Relaxed structures from a DFT study of interstitial O near the interface of monoclinic HfO2(001) on amorphous SiO2

They can include metastable forms and reference structures, such as a clean host or a free molecule. Learned potentials proposed many of the starting structures, and made any amorphous part.

A periodic cell (Hf100O357Si78), relaxed in HSE06:
535
Lattice="11.5873 11.5557 0 -11.3424 11.5557 0 0 0 26.6217" pbc="T T T"
O -0.965 1.847 0.114
O 0.538 4.091 0.056
O 2.883 8.648 0.091
O -3.524 8.838 0.105
O 7.956 8.805 0.06
O -8.014 11.331 0.104
O 3.45 11.337 0.093
O -0.827 13.335 0.133
O 0.643 15.672 0.071
O 3.009 20.212 0.093
O 1.185 6.744 0.219
O 1.315 18.32 0.211
O -5.271 15.716 0.329
O 6.29 15.718 0.32
O -1.652 17.087 0.418
O -1.829 5.301 0.523
O 0.596 9.313 0.52
O -8.565 13.86 0.515
O 2.914 13.869 0.516
O 0.73 20.893 0.541
O -3.884 11.789 0.625
O 7.582 11.8 0.645
O -5.99 7.03 0.73
O 5.449 7.02 0.746
Hf -5.775 11.407 0.677
Hf 5.686 11.408 0.703
Hf 3.695 18.355 0.93
Hf 3.542 6.78 0.952
Hf -1.465 9.022 0.974
Hf -1.335 20.612 0.977
Hf 0.783 2.239 1.231
Hf 0.909 13.787 1.225
Hf -3.643 15.991 1.231
Hf -3.699 4.496 1.26
Hf -2.234 12.35 1.431
Hf 9.246 12.36 1.414
Hf -6.657 14.732 1.419
Hf 4.855 14.76 1.394
Hf 0.128 5.593 1.589
Hf -9.052 10.106 1.565
Hf 2.41 10.104 1.552
Hf 0.327 17.161 1.6
Hf -4.64 8.003 1.679
Hf 6.83 7.976 1.655
O 3.592 4.905 1.778
O -10.14 11.883 1.795
O 1.327 11.88 1.787
O 8.434 14.246 1.823
O 3.747 16.477 1.765
O -5.621 9.733 1.893
O 5.871 9.717 1.885
O -3.136 14.178 1.874
O -0.739 18.893 1.946
O -0.838 7.356 2.01
O -1.332 10.695 2.406
O 10.129 10.693 2.392
O -5.905 12.982 2.378
O 5.6 13.012 2.37
O -3.6 17.7 2.434
O -3.719 6.175 2.469
O 0.897 3.782 2.55
O -8.183 8.354 2.572
O 3.285 8.358 2.566
O 1.056 15.329 2.551
O -0.645 1.748 2.746
O -2.849 8.672 2.723
O 8.621 8.666 2.706
O -0.523 13.311 2.742
O 1.663 6.276 2.835
O -7.621 10.952 2.81
O 3.88 10.963 2.769
O 6.431 15.58 2.835
O 1.808 17.83 2.838
O -5.099 15.548 2.86
O -1.146 5.118 3.23
O -7.834 14.4 3.242
O 3.683 14.415 3.233
O -1.025 16.657 3.163
O 1.258 9.747 3.275
O -3.206 12.093 3.311
O 8.277 12.118 3.295
O 1.368 21.297 3.279
O -5.587 7.575 3.483
O 5.896 7.57 3.475
Hf 2.611 4.623 3.707
Hf -1.97 6.971 3.713
Hf 4.845 9.338 3.739
Hf -11.125 11.563 3.662
Hf 0.336 11.561 3.656
Hf -4.205 13.839 3.706
Hf 7.269 13.849 3.696
Hf 2.758 16.169 3.707
Hf -1.857 18.511 3.683
Hf -6.628 9.347 3.755
Hf -7.378 12.603 4.045
Hf 4.098 12.606 4.032
Hf 1.769 7.937 4.133
Hf -2.798 10.293 4.114
Hf 8.663 10.296 4.1
Hf 1.895 19.497 4.138
Hf -0.61 3.357 4.164
Hf -5.145 5.693 4.182
Hf -0.484 14.915 4.152
Hf -5.033 17.231 4.166
O -9.411 12.338 4.429
O 2.065 12.347 4.409
O -2.61 3.043 4.514
O 4.314 5.39 4.487
O -4.811 10.017 4.473
O 6.657 10.027 4.458
O -2.483 14.595 4.511
O 4.451 16.942 4.493
O -0.124 19.112 4.538
O -0.239 7.565 4.569
O 10.542 10.553 5.043
O 5.987 12.87 5.039
O 1.299 3.639 5.111
O -3.248 5.933 5.123
O -0.916 10.557 5.053
O -5.493 12.862 5.055
O 1.431 15.196 5.104
O -3.126 17.484 5.096
O 3.647 8.25 5.156
O -7.822 8.252 5.167
O -0.315 1.468 5.341
O 4.381 10.719 5.341
O -0.185 13.027 5.335
O 2.065 6.078 5.421
O -2.508 8.383 5.379
O -7.088 10.717 5.36
O -4.733 15.329 5.4
O 6.729 15.333 5.392
O 2.194 17.634 5.418
O -2.392 19.935 5.358
O 1.366 8.97 5.922
O -3.183 11.292 5.939
O 8.28 11.291 5.926
O -7.753 13.605 5.913
O 3.722 13.603 5.901
O -0.843 15.958 5.937
O 1.481 20.523 5.921
O -0.969 4.388 5.962
O 5.958 6.588 6.043
O -5.507 6.599 6.053
Hf 1.59 1.739 6.293
Hf -0.609 8.621 6.347
Hf -5.184 10.96 6.303
Hf 6.281 10.961 6.294
Hf 1.72 13.294 6.283
Hf -2.857 15.611 6.344
Hf -0.496 20.174 6.33
Hf -2.983 4.057 6.353
Hf 3.931 6.356 6.377
Hf 4.054 17.914 6.382
Hf 3.11 9.655 6.743
Hf -1.436 11.976 6.714
Hf 10.024 11.973 6.713
Hf -6.026 14.305 6.726
Hf 5.442 14.307 6.722
Hf 0.772 5.066 6.795
Hf -3.763 7.349 6.799
Hf -8.359 9.655 6.752
Hf 0.898 16.622 6.786
Hf -3.645 18.902 6.779
O -9.33 11.444 7.047
O 2.14 11.445 7.039
O 4.367 4.533 7.147
O -4.749 9.122 7.112
O 6.713 9.12 7.097
O -2.367 13.795 7.135
O 9.091 13.79 7.135
O 4.493 16.09 7.147
O -0.149 6.857 7.241
O -0.027 18.413 7.226
O -0.585 10.278 7.647
O -0.466 21.829 7.64
O 1.648 3.355 7.72
O -5.134 12.604 7.668
O 6.331 12.603 7.66
O 1.774 14.91 7.712
O -2.894 5.655 7.776
O -7.465 7.958 7.773
O 4.002 7.958 7.764
O -2.772 17.213 7.759
O -6.68 10.517 7.938
O 4.787 10.518 7.928
O 0.229 12.844 7.947
O 0.102 1.288 7.952
O 2.45 5.915 8.043
O -2.109 8.192 8.037
O -4.318 15.178 7.997
O 7.145 15.178 7.998
O 2.572 17.47 8.041
O -1.989 19.747 8.022
O 2.012 9.301 8.507
O -2.51 11.64 8.522
O 8.951 11.636 8.52
O -7.062 13.987 8.545
O 4.403 13.986 8.538
O 2.13 20.855 8.51
O -0.311 4.707 8.623
O -0.191 16.261 8.608
O -4.798 7.033 8.685
O 6.666 7.033 8.673
Hf -5.795 8.805 8.946
Hf 5.669 8.803 8.936
Hf -10.377 11.112 8.876
Hf 1.091 11.112 8.873
Hf -3.431 13.427 8.904
Hf 8.035 13.425 8.905
Hf 3.323 4.207 8.977
Hf 3.447 15.762 8.974
Hf -1.233 6.512 9.072
Hf -1.111 18.067 9.059
Hf -6.64 12.151 9.291
Hf 4.826 12.151 9.285
Hf 0.159 2.893 9.378
Hf -4.365 5.204 9.441
Hf -2.086 9.832 9.361
Hf 9.379 9.827 9.355
Hf 0.282 14.449 9.371
Hf -4.244 16.761 9.433
Hf 2.491 7.554 9.454
Hf 2.614 19.108 9.455
O -4.072 9.539 9.731
O 7.391 9.537 9.724
O -8.637 11.812 9.668
O 2.83 11.813 9.664
O -1.828 2.438 9.872
O 0.529 7.101 9.925
O -1.703 13.993 9.869
O -6.247 16.448 9.862
O 5.218 16.446 9.865
O 0.65 18.655 9.918
O -0.206 10.134 10.202
O -0.087 21.687 10.2
O 2.02 3.18 10.31
O -4.754 12.399 10.258
O 6.71 12.398 10.255
O 2.143 14.736 10.304
O -2.503 5.378 10.403
O -7.038 7.736 10.393
O 4.427 7.737 10.387
O -2.38 16.933 10.389
O 0.465 0.99 10.549
O -6.325 10.228 10.517
O 5.139 10.228 10.51
O 0.59 12.548 10.545
O -4.004 14.846 10.532
O 7.461 14.846 10.535
O 2.834 5.6 10.639
O 2.957 17.157 10.636
O -1.769 7.914 10.731
O -1.649 19.471 10.72
O 2.112 8.83 11.107
O -2.493 10.95 11.14
O 8.97 10.948 11.135
O -7.025 13.176 11.07
O 4.441 13.177 11.065
O 2.235 20.387 11.107
O -0.089 15.428 11.247
O -0.213 3.868 11.257
O -4.751 6.116 11.518
Hf -9.023 12.764 11.528
Hf 2.444 12.765 11.524
O -4.626 17.673 11.512
Hf -2.248 3.624 11.591
Hf 4.711 5.922 11.627
Hf -4.401 10.457 11.606
Hf 7.062 10.457 11.6
Hf -2.125 15.18 11.583
Hf 4.832 17.478 11.629
Hf 0.116 8.248 11.712
Hf 0.239 19.803 11.705
Hf -0.707 11.532 11.83
Hf 10.754 11.529 11.831
Hf -5.212 13.754 11.796
Hf 6.251 13.754 11.795
Hf -7.611 9.464 11.901
Hf 3.855 9.464 11.896
Hf 1.554 4.591 12.035
Hf 1.677 16.146 12.028
O -8.443 11.138 12.345
O 3.022 11.138 12.339
Hf -3.054 7.028 12.385
O -3.942 8.756 12.373
O 7.521 8.755 12.368
Hf -2.931 18.585 12.377
O -6.333 15.413 12.489
O 5.131 15.412 12.493
O 1.462 6.869 12.576
O 1.585 18.426 12.572
O -0.447 9.835 12.708
O -0.325 21.388 12.707
O 2.542 2.889 12.848
O -1.706 13.206 12.794
O 9.756 13.201 12.798
O 2.663 14.445 12.843
O -4.137 12.227 12.88
O 7.325 12.225 12.878
O -7.46 7.704 12.998
O 4.007 7.703 12.993
O -3.728 14.626 13.04
O 7.736 14.623 13.043
O -2.118 4.94 13.09
O -6.008 10.508 13.089
O 5.455 10.507 13.084
O -1.995 16.499 13.079
O -0.983 7.066 13.175
O -10.653 12.206 13.151
O 0.812 12.207 13.151
O -0.858 18.623 13.163
O 3.286 5.387 13.272
O 3.407 16.942 13.272
Si -7.345 14.663 13.541
Si 4.117 14.661 13.542
Si 2.718 6.879 13.588
O -6.561 13.157 13.598
O 4.9 13.154 13.596
Si -3.093 13.261 13.644
Si 8.368 13.256 13.646
O 0.592 16.33 13.645
Si 2.838 18.435 13.589
O 0.47 4.776 13.654
Si -0.881 5.579 13.938
Si -0.757 17.136 13.926
Si -6.309 11.611 14.235
Si 5.152 11.608 14.232
O 1.603 9.823 14.266
O 1.726 21.379 14.268
O -3.402 6.926 14.361
O -3.266 18.481 14.356
Si -10.641 11.28 14.466
Si 0.821 11.278 14.464
O 2.309 7.408 15.063
O -0.683 11.012 15.058
O 10.784 11.015 15.059
O -7.544 11.061 15.075
O 3.918 11.058 15.073
O -7.445 15.07 15.055
O 4.009 15.063 15.057
O 2.427 18.962 15.064
O -3.143 13.238 15.266
O 8.317 13.233 15.268
O -5.207 11.812 15.386
O 6.254 11.808 15.383
O -1.056 5.383 15.538
Si 1.617 8.799 15.533
O -0.929 16.94 15.525
Si 1.74 20.355 15.536
O -2.498 9.093 15.565
O 8.969 9.098 15.557
O -9.835 11.961 15.717
O 1.628 11.96 15.715
Si -3.252 7.654 15.771
Si -3.115 19.209 15.766
O 0.072 8.64 15.95
Si -1.11 9.762 16.009
O 0.195 20.2 15.957
Si -0.988 21.321 16.01
Si -4.45 12.947 16.232
Si 7.008 12.943 16.232
Si -8.568 11.129 16.303
Si 2.894 11.128 16.301
O -4.708 7.868 16.413
O 6.768 7.857 16.403
O -5.338 14.302 16.437
O 6.12 14.298 16.434
Si -6.732 15.145 16.486
Si 4.726 15.14 16.488
O -9.008 9.6 16.678
O 2.453 9.6 16.677
O 4.772 5.167 16.768
O 4.887 16.717 16.77
O -2.47 6.863 16.979
O -2.32 18.43 16.974
Si -1.23 5.839 17.075
Si -1.087 17.395 17.063
O -1.223 10.311 17.507
O 10.234 10.312 17.507
O -7.806 14.533 17.512
O 3.657 14.527 17.519
O 0.11 6.584 17.586
O 4.565 7.719 17.629
O -7.936 11.885 17.567
O 3.528 11.881 17.565
O 0.267 18.12 17.571
O -6.896 7.71 17.659
O -4.131 12.334 17.691
O 7.323 12.333 17.693
Si -5.387 8.317 17.789
Si 6.078 8.313 17.771
Si 4.171 6.165 17.9
O -5.146 9.902 17.886
O 6.329 9.895 17.875
Si 4.316 17.706 17.924
O 2.588 6.017 18.062
O 2.737 17.555 18.12
O -1.451 4.663 18.211
O -1.314 16.213 18.19
Si 3.202 13.249 18.375
Si -8.261 13.258 18.371
O 1.508 1.728 18.694
Si -4.424 11.088 18.714
Si 7.037 11.082 18.713
O 1.629 13.273 18.702
Si 1.186 6.375 18.76
Si 1.318 17.926 18.772
Si -1.392 10.585 19.072
Si 10.07 10.592 19.072
O -4.817 7.686 19.183
O 6.638 7.671 19.163
O 5.09 17.211 19.25
O 4.902 5.68 19.253
O -2.988 10.694 19.369
O 8.474 10.701 19.372
O -0.594 11.932 19.441
O 10.873 11.939 19.432
O 1.336 7.714 19.631
O 1.449 19.274 19.632
Si -0.753 4.378 19.678
O 0.657 5.177 19.704
O -7.356 13.296 19.689
O 4.105 13.282 19.695
Si -0.633 15.928 19.665
O 0.77 16.736 19.716
Si 0.392 1.476 19.843
O -0.707 9.388 19.927
O -5.499 11.406 19.872
O 5.953 11.386 19.868
Si 0.512 13.025 19.851
O -0.583 20.956 19.931
O -0.445 2.836 19.996
Si 6.106 6.414 20.025
O -0.321 14.389 19.995
Si -5.333 6.425 20.05
O -4.02 16.947 20.246
O -4.094 5.444 20.318
Si 0.737 8.916 20.498
O -9.629 10.13 20.451
O 1.828 10.123 20.456
Si 0.862 20.483 20.498
Si 4.948 12.34 20.687
Si -6.508 12.36 20.683
O -1.672 4.872 20.916
O -1.579 16.427 20.879
O -10.147 12.562 21.189
O 1.311 12.553 21.201
Si -3.138 5.013 21.544
O -6.016 6.814 21.477
O 5.468 6.818 21.467
O -7.648 11.56 21.547
O -5.496 13.292 21.513
O 5.966 13.267 21.515
Si -3.05 16.584 21.485
Si -9.25 11.249 21.574
Si 2.203 11.236 21.586
O 3.807 11.546 21.556
O 5.362 15.743 22
O -6.13 15.756 22.009
O 0.563 8.474 22.05
O 7.884 15.145 22.142
O 0.694 20.049 22.054
O -3.602 15.189 22.154
Si 6.387 14.548 22.377
Si -5.092 14.571 22.386
O -3.092 17.839 22.538
Si 5.039 5.712 22.568
Si 5.155 17.249 22.567
O -3.175 6.192 22.677
O -9.728 10.629 23.013
O 1.72 10.605 23.021
O 3.553 5.855 23.117
O 3.661 17.352 23.11
Si 0.75 9.331 23.407
Si 0.887 20.918 23.403
O -5.306 17.428 23.833
O -5.465 5.853 23.851
O -0.69 9.808 23.935
O -5.275 14.027 23.909
O 6.212 14.013 23.905
Si -3.946 18.269 23.862
O -0.553 21.409 23.919
Si -4.067 6.614 23.979
O -4.339 8.176 24.245
O 7.059 8.259 24.157
O -1.198 12.248 24.336
O 10.254 12.278 24.337
O -0.218 2.991 24.424
O 1.711 4.683 24.354
O -0.155 14.558 24.449
O 1.875 16.118 24.392
O -3.183 10.415 24.492
O 8.291 10.434 24.494
Si 3.22 5.176 24.557
O 1.334 8.413 24.601
O -7.81 12.988 24.596
O 3.677 12.995 24.595
Si 3.359 16.694 24.568
O 1.475 20.012 24.602
O -0.495 17.149 24.691
O -0.747 5.503 24.762
Si -1.653 10.758 24.797
Si 9.818 10.783 24.794
Si -6.53 13.987 24.906
Si 4.964 13.977 24.91
O -7.198 15.444 24.903
O 4.323 15.445 24.948
Si 0.341 4.364 25.069
Si 0.465 15.911 25.074
O -3.07 17.783 25.124
Si -0.366 1.622 25.217
Si -0.258 13.17 25.222
O -3.31 6.033 25.291
Si -4.186 9.416 25.292
Si 7.271 9.436 25.27
Si -1.55 17.964 25.57
O 3.444 6.205 25.72
O -5.519 10.194 25.714
O 5.954 10.218 25.727
O -10.212 12.633 25.684
O 1.265 12.667 25.667
O 3.559 17.757 25.707
Si -1.777 6.215 25.775
O -1.07 19.425 25.91
O -1.315 7.717 26.016
Si -8.576 12.653 25.985
Si 2.898 12.668 25.98
Si 1.384 8.222 26.198
Si 1.501 19.805 26.198
O -1.489 10.74 26.411
O 9.983 10.779 26.412
O -6.137 13.38 26.378
O 5.354 13.383 26.384
O -2.049 15.76 26.566
